Calculated properties

crystal	case	functional	remark	result
α-cristobalite SiO2(101) with 2.4 OSiMe3 and 2.4 OH per nm²	etch step (*O)Si(CH3)3 + HF(g) + MeOH(g) → (*O)SiF(CH3)2 + CH3OH(g) + CH4(g) (HF replacing CH3, with MeOH as the proton's relay), 1.63 nm² cell	rev-vdW-DF2//r²SCAN+rVV10	r2SCAN+rVV10 missed its lab check on barriers	activation energy from the adsorbed state 2.19 eV; transition-state energy relative to the separated reactants 0.92 eV; reverse activation barrier relative to the adsorbed products 3.52 eV
Si(100)-(2×1), with one Br on each dimer atom	etch step (*Si)2(*SiBr)SiBr + H2O(g) + H2O(g) → (*Si)2(*SiBr)Si(OH) + HBr(g) + H2O(g) (H2O replacing Br, with a second H2O as the proton's relay), 1.18 nm² cell	rev-vdW-DF2//r²SCAN+rVV10	r2SCAN+rVV10 missed its lab check on barriers	activation energy from the adsorbed state 0.58 eV; transition-state energy relative to the separated reactants 0.01 eV; Ea,rev (from adsorbed products) 0.59 eV; ΔE_overall (maximum of later-state minus earlier-state energy, incl. desorption) 0.75 eV